At the r²SCAN+rVV10 level, an isolated slab with 4 metal-atom layers built from bulk non-polar Pbcn HfO2 in the (110) orientation (top and bottom surfaces each with 2 H2O added per 39 Å², Miller indices of the 4.9 × 5.7 × 5.2 Å cell) (remark: not checked against measurements) shows a mean bond length of O bound to 3 cations (at the surface) of 2.09 Å, a mean Bader charge of O bound to 3 cations (at the surface) of -1.33 e, a mean bond length of OH bound to 1 cation (at the surface) of 1.99 Å, a mean Bader charge of OH bound to 1 cation (at the surface) of -0.66 e, a mean bond length of OH bound to 2 cations (at the surface) of 2.14 Å and a mean Bader charge of OH bound to 2 cations (at the surface) of -0.69 e.

At the r²SCAN+rVV10 level, a vacuum-separated Hf0.5Zr0.5O2 (-101) slab containing 8 cation layers and constructed from the monoclinic structure (space group P21/c) (alternating Hf and Zr planes, 2 H2O adsorbed per 35 Å² cell on each surface) (remark: not checked against measurements) shows a mean bond length of O bound to 3 cations (at the surface) of 2.10 Å, a mean Bader charge of O bound to 3 cations (at the surface) of -1.31 e, a mean bond length of OH bound to 1 cation (at the surface) of 2.00 Å, a mean Bader charge of OH bound to 1 cation (at the surface) of -0.68 e, a mean bond length of OH bound to 2 cations (at the surface) of 2.24 Å and a mean Bader charge of OH bound to 2 cations (at the surface) of -0.69 e.

According to r²SCAN+rVV10, a Pca2_1 ZrO2 (011) slab in vacuum (8 cation layers) (polar c axis, coverage of 1 H2O per 38 Å² on each face) (remark: not checked against measurements; it may have no barrier to the lower form; only metastable) has a mean bond length of O bound to 3 cations (at the polarization's positive face) of 2.12 Å, a mean Bader charge of O bound to 3 cations (at the polarization's positive face) of -1.31 e, a mean bond length of OH bound to 1 cation (at the polarization's positive face) of 2.03 Å, a mean Bader charge of OH bound to 1 cation (at the polarization's positive face) of -0.68 e, a mean bond length of OH bound to 2 cations (at the polarization's positive face) of 2.20 Å and a mean Bader charge of OH bound to 2 cations (at the polarization's positive face) of -0.72 e.

At the r²SCAN+rVV10 level, a free-standing (10-11) film of 3 cation layers cut from hexagonal (P-3m1) La2O3 (indexed on a 3.9 × 3.9 × 6.1 Å cell, bare) (remark: not checked against measurements; the film left that phase as it relaxed, and what it became depends on the search) shows a mean bond length of O bound to 3 cations (at the face with the lower vacuum level) of 2.35 Å, a mean Bader charge of O bound to 3 cations (at the face with the lower vacuum level) of -1.37 e, a mean bond length of O bound to 4 cations (at the face with the lower vacuum level) of 2.45 Å and a mean Bader charge of O bound to 4 cations (at the face with the lower vacuum level) of -1.35 e.

According to r²SCAN+rVV10, a free-standing (100) film of 8 cation layers cut from body-centred tetragonal (P42/mnm) ZnO (hkl relative to a 5.5 Å × 5.5 Å × 3.3 Å cell, unpassivated) (remark: not checked against measurements) has a mean bond length of O bound to 3 cations (at the surface) of 1.88 Å, a mean Bader charge of O bound to 3 cations (at the surface) of -1.23 e, a mean bond length of O bound to 4 cations (at the surface) of 1.97 Å and a mean Bader charge of O bound to 4 cations (at the surface) of -1.26 e.

At the r²SCAN+rVV10 level, a free-standing θ-Al2O3(-201) slab (C2/m) with 10 cation layers (hkl relative to a 11.8 Å × 2.9 Å × 5.6 Å cell, unpassivated) (remark: not checked against measurements) shows a mean bond length of O bound to 3 cations (at the surface) of 1.80 Å and a mean Bader charge of O bound to 3 cations (at the surface) of -1.65 e.

At the r²SCAN+rVV10 level, C2/m β-Ga2O3 as a free-standing (010) film of 10 cation layers (indexing cell 12.2 Å × 3.0 Å × 5.8 Å, O-to-NH substitution density of 3 per 69 Å² per side) (remark: not checked against measurements) shows a mean bond length of O bound to 3 cations (at the surface) of 1.94 Å and a mean Bader charge of O bound to 3 cations (at the surface) of -1.27 e.

At the r²SCAN+rVV10 level, an isolated slab of 8 cation layers cleaved from bulk Fm-3m fluorite CeO2 parallel to (111) (adsorbate-free) (remark: not checked against measurements) shows a mean bond length of O bound to 3 cations (at the surface) of 2.34 Å, a mean Bader charge of O bound to 3 cations (at the surface) of -1.19 e, a mean bond length of O bound to 4 cations (at the surface) of 2.34 Å and a mean Bader charge of O bound to 4 cations (at the surface) of -1.18 e.